Calculations on a Fe-for-Hf substitution in monoclinic HfO₂ [P2₁/c, monoclinic] (overall spin moment 5 μB when the defect charge is +1, 4 μB when it is 0) with DFT-HSE06 (remark: the spin is unsure; from an extrapolated curve; such values missed their lab check) yield a ΔE_rel at q = +1, initial geometry q = 0 of 1.05 eV and a Huang–Rhys factor for lattice relaxation after the charge-state change 0 → +1, evaluated in charge state +1 of 32.
Calculations on a P-for-O substitution in low quartz (SiO₂) (N↑ − N↓ equivalent to 1 μB at q = +4 and 0 μB at q = +3, higher-lying local minimum at q = +4) with DD-r2SCAN (remark: it has rearranged away from the named sites; one charge is never the lowest (negative U); an unsure charge correction; such values missed their lab check) yield a ΔE_rel at q = +4, initial geometry q = +3 of 2.50 eV and a ΔE_rel at q = +3, initial geometry q = +4 of 2.82 eV.
Calculations on a B substitutional adjacent to a Zn substitutional in diamond cubic Si (overall spin moment 1 μB when the defect charge is 0, 0 μB when it is -1) with DD-r2SCAN (remark: the spin is unsure; from an extrapolated curve; such values missed their lab check) yield a ΔE_rel at q = 0, initial geometry q = -1 of 0.10 eV and a Huang–Rhys factor for lattice relaxation after the charge-state change -1 → 0, evaluated in charge state 0 of 4.1.
Calculations on interstitial H adjacent to interstitial O in β-Si₃N₄ (N↑ − N↓ equivalent to 1 μB at q = -2 and 0 μB at q = -3, higher-lying local minimum at q = -2) with HISS (remark: one charge is never the lowest (negative U); the pair isn't bound at some charges; such values missed their lab check) yield a ΔE_rel at q = -2, initial geometry q = -3 of 1.55 eV, a Huang–Rhys factor for lattice relaxation after the charge-state change -3 → -2, evaluated in charge state -2 of 24, a 1D effective phonon energy ħΩ, charge -2, -2/-3 CCD of 59 meV, a ΔE_rel at q = -3, initial geometry q = -2 of 2.04 eV, a Huang–Rhys factor for lattice relaxation after the charge-state change -2 → -3, evaluated in charge state -3 of 23 and a 1D effective phonon energy ħΩ, charge -3, -2/-3 CCD of 84 meV.